Simulation summary

r2SCAN+rVV10 run on KAlF₄(001) [P4/mbm]/ZnO(101̄0) [P6₃mc] junction finished: work of separation = 0.414 J/m2, shortest interatomic distance across the interface = 2.52 Å, interface dipole potential = -1.43 eV
r2SCAN+rVV10 run on NaBr(100) [Fm3̄m]/MgSe(100) [Fm3̄m] junction finished: work of separation = 0.232 J/m2, shortest interatomic distance across the interface = 3.06 Å, interface dipole potential = -0.291 eV
r2SCAN+rVV10 run on HfC(100) [Fm3̄m]/ZnF₂(100) [P4₂/mnm] junction (remark: this method failed a lab check: work of separation) finished: work of separation = 1.15 J/m2
r2SCAN+rVV10 run on BN(0001) [P6₃/mmc]/In₂Ge₂O₇(010) [C2/m] junction finished: work of separation = 0.471 J/m2, shortest interatomic distance across the interface = 2.66 Å, interface dipole potential = -0.798 eV
r2SCAN+rVV10 run on Sr₃BiN(100) [Pm3̄m]/FeS₂(100) [Pa3̄] junction finished: work of separation = 0.945 J/m2, shortest interatomic distance across the interface = 1.63 Å, interface dipole potential = -2.49 eV
r2SCAN+rVV10 run on Pnma SnSe(100) on F-43m InP(110) finished: work of separation = 0.444 J/m2, shortest interatomic distance across the interface = 2.68 Å, interface dipole potential = -0.640 eV
r2SCAN+rVV10 run on TaS₂(0001) [P6₃/mmc]/ZrRu(110) [Pm3̄m] junction, coincidence cell 3 finished: work of separation = 2.52 J/m2, shortest interatomic distance across the interface = 2.34 Å, contact potential difference V_CPD = 1.81 eV
r2SCAN+rVV10 run on NaRhO₂(0001) [R3̄m]/HfSe₂(0001) [P3̄m1] junction finished: work of separation = 0.753 J/m2, shortest interatomic distance across the interface = 2.96 Å, interface dipole potential = -3.55 eV